At the a fit to the RPA's screening (on r2SCAN's bands) level, Ca4BiO6 (space group R3) shows a range-separation parameter of the model dielectric function of 1.36 Å⁻¹.

According to r²SCAN, ordered Ta₀.₅Nb₁.₅In₅ (space group Amm2) has a net magnetization of 0.00 Bohr magnetons per atom.

According to r²SCAN, Cd1 La3 Na1 O6 (space group R3̄c) has a net magnetization of 0.00 Bohr magnetons per atom.

According to RPBE, the (0001) surface of Ti₂InN MAX phase (slab: large) has a *CO adsorption energy ΔE from RPBE of -2.39 eV.

At the optB86b-vdW level, Ga1 Ge1 S1 (space group R3̄m) shows a volumetric mass density of 4.28 g/cm³ and an energy relative to competing phases of 50 meV/atom.

At the r²SCAN level, NbAl12 (space group R-3) shows a bulk modulus of 100 GPa.

At the r²SCAN level, the (10-12) surface of YPtAsO6 (space group P-31c) (on: cation) (remark: with the H2O split) shows a cation-site H₂O adsorption energy of -2.14 eV and an E_ads(H₂O) − E_ads(NH₃) on a metal or metalloid ion of 0.27 eV.

At the r²SCAN level, Cd1 H1 P2 (space group P2/c) shows a net magnetization of 0.00 Bohr magnetons per atom.

According to r2SCAN+rVV10, Be1 Cd4 S5 (space group I4̄) has a formation energy per atom of -0.85 eV/atom.

According to r²SCAN, the (001) surface of Bi15 Nd1 O1 Sb1 Se10 (space group Pm) has a r²SCAN adsorption energy E_ads of molecularly adsorbed H₂O of -0.11 eV.

According to r2SCAN+rVV10, Sb2 Te4 Zn5 (space group P4₂/mnm) has a net magnetization of 0.00 Bohr magnetons per atom.

According to r2SCAN with the RPA's correction, a neutral O vacancy in KRuO3 (space group Pm-3m) has a formation energy of a neutral O vacancy including the random phase approximation correction of 2.43 eV.